Simulation summary

SrAu2SnSe2S2 (C2) by BLYP (remark: doubtful: it includes the strain energy of another functional's geometry) => excess enthalpy over a mechanical mixture of I222 SrAu2SnSe4 and I222 SrAu2SnS4 -4.476 meV per atom
Ti2MoSi2 (#127), neutral missing Mo atom, vs. pure elements, 40 atoms/cell by hybrid DFT (HSE06) (remark: doubtful: it includes the strain energy of another functional's geometry) => E_f 3.19 eV
NpRh2Ge2 (I4/mmm), (100) surface, 4.0 Å film by r2SCAN+SOC => DOS within ~0.2 eV of EF 0.683 states/eV per atom, maximum local spin moment 3.645 Bohr magnetons, largest magnitude of the atomic orbital moment μL 1.675 Bohr magnetons
(100) Co7Cu surface (#44), t_film = 3.7 Å by DFT (r2SCAN) (remark: doubtful) => spin polarisation near the Fermi level -76.13 %
YGa3 (Pm-3m), (111) surface, 12.2 Å film by DFT (r2SCAN) => mean NN distance 2.893 angstrom, separation of the film's two opposite outermost atomic planes 9.969 angstrom, closest atom–atom distance 2.750 angstrom
(010) VHf2NbC4 surface (#12), t_film = 7.9 Å by DFT-PBEsol => DOS within ~0.2 eV of EF 0.294 states/eV per atom
Ca2LaTaO6 (#148), Zr substituting for Ta, 1-in-7 replacement by DFT-PBEsol => net magnetic moment of the simulation cell (spin only) 0.989 Bohr magnetons, maximum local spin moment 0.066 Bohr magnetons
permingeatite (Cu3SbSe4), Ru substituting for Sb, 1-in-4 replacement by PET-MAD-S 1.6 (machine-learned potential) => substitutional energy 0.34 eV
Mo2SSeTe2 (#8) by SCAN+rVV10 => mh* (harmonic average over directions) 1.416 m_0
MoI3 (molybdenum(III) iodide) (#59), neutral missing I atom (site 3 of 4), 32 atoms per supercell by r2SCAN+rVV10 => average outward relaxation of the first-neighbor shell around the defect 0.081 angstrom, displacement d_max of the most displaced host atom 0.230 angstrom
(111) Ca2Rh surface (#225), t_film = 11.8 Å by DFT (r2SCAN) => E_vac − EF 2.62 eV
(001) Ti4W surface (#11), t_film = 20.7 Å by hybrid DFT (HSE06) => calculated bandgap energy 0.00 eV
In7P5Sb2 (Cm) by DFT-PBEsol => calculated ε(lowest unoccupied) − ε(highest occupied) 0.000 eV
Ca4Pd2Au (#166), neutral Au antisite on the Pd site, 28 atoms per supercell by OFR2 => DOS within ~0.4 eV of EF 0.531 states/eV per atom
(0001) Nb2W5 surface (#166), t_film = 12.9 Å by MGGAC => E_vac − EF 4.30 eV
MgV2HfO6 (#146), neutral missing O atom (site 1 of 2), 40 atoms per supercell by HSEsol (remark: doubtful) => calculated maximum gap around the Fermi energy 0.927 eV